face-centered cubic Al / DFT (r2SCAN) / mean αL (100 K) 8.6 ppm/K / mean αL (200 K) 15.0 ppm/K / mean αL (300 K) 17.0 ppm/K / mean αL (400 K) 17.9 ppm/K / mean αL (500 K) 18.3 ppm/K / mean αL (700 K) 18.8 ppm/K [experimental value: linear thermal expansion coefficient = 23.8 10⁻⁶/K (fcc, 273 to 373 K)]
B2 TiRu, Ru 3d XPS peak, reference: ruthenium, in space group 194 / DFT (r2SCAN) / core-electron binding energy (CEBE) measured from the Fermi level 280.05 eV / BE shift 0.05 eV / core-level shift excluding final-state screening -0.28 eV / final-state part of the XPS binding energy shift 0.34 eV
Ca2HfZrO6 (P21/c), at 300 K / DFT (r2SCAN) / lattice thermal conductivity (kL) 4.5 W m⁻¹ K⁻¹ / lattice thermal conductivity without isotope scattering 4.5 W m⁻¹ K⁻¹ / κL at 100 nm grain size 3.3 W m⁻¹ K⁻¹ / lattice thermal diffusivity (D_lat) 1.7 mm²/s / isochoric heat capacity Cv 2.60 MJ/(m³ K) / heat-capacity-weighted anharmonic phonon linewidth as a percentage of frequency 2.5
MnScO₃ (P6₃cm, No. 185), temperature: 600 K / r2SCAN+U / lattice thermal conductivity (kL) 4.6 W m⁻¹ K⁻¹ / lattice thermal conductivity without isotope scattering 4.6 W m⁻¹ K⁻¹ / κL at 100 nm grain size 3.8 W m⁻¹ K⁻¹ / lattice thermal diffusivity (D_lat) 1.3 mm²/s / isochoric heat capacity Cv 3.48 MJ/(m³ K) / heat-capacity-weighted anharmonic phonon linewidth as a percentage of frequency 4.4
K₂PtBr₄ (P4/mmm, No. 123), temperature: 300 K / r2SCAN+rVV10 / median mean free path of heat-carrying phonons 9.5 nm / median group velocity vg of the heat carriers 1.3 km s⁻¹ / κ-weighted median phonon relaxation time 7.2 ps
Co2(OH)3Br (C2/m), at 300 K / r2SCAN+U / a-axis lattice thermal conductivity 5.4 W m⁻¹ K⁻¹ / LTC along the b-axis 3.8 W m⁻¹ K⁻¹ / c-axis lattice thermal conductivity 4.8 W m⁻¹ K⁻¹
BaSi4O9 (P321) / DFT (r2SCAN) / αe 3.11 / polaron binding energy for electrons 201 meV / electron polaron mass 1.3 mₑ / hole Fröhlich coupling constant 6.56 / average LO phonon energy 61 meV
MgGa₂S₄ (I-4, No. 82) / DFT (r2SCAN) (remark: signs depend on the cell's orientation) / piezoelectric modulus d14 -4.2 pC/N / piezoelectric modulus d15 -0.5 pC/N / piezoelectric modulus d31 -2.0 pC/N / piezoelectric modulus d36 -9.0 pC/N
TlNdMo2O8 (P4/nnc) / DFT (r2SCAN) / average on-site force constant of Tl 21 N/m / average on-site force constant of Nd 190 N/m / average on-site force constant of Mo 941 N/m / average on-site force constant of O 245 N/m
LuBiO2 (R-3m), electrons / HSE06 with spin–orbit coupling / thermopower at 900 K for a doping level of 1e+18 cm⁻³ -2 μV K⁻¹ / thermopower at 900 K for a doping level of 1e+19 cm⁻³ -2 μV K⁻¹ / thermopower at 900 K for a doping level of 1e+20 cm⁻³ -2 μV K⁻¹ / thermopower at 900 K for a doping level of 1e+21 cm⁻³ -1 μV K⁻¹
BaCu8As4 (I4/m) / DFT (PBEsol) / room-temperature resistivity 34.0 μΩ·cm
Ba₄InTaO₈ (Cmmm, No. 65) / DFT (r2SCAN) / square root of the a-axis mean-square displacement of Ta at 298 K 0.056 angstrom / u_rms(Ta) along b at 298 K 0.067 angstrom / rms displacement of Ta along c at 298 K 0.057 angstrom / square root of the a-axis mean-square displacement of O at 298 K 0.103 angstrom / u_rms(O) along b at 298 K 0.094 angstrom / rms displacement of O along c at 298 K 0.105 angstrom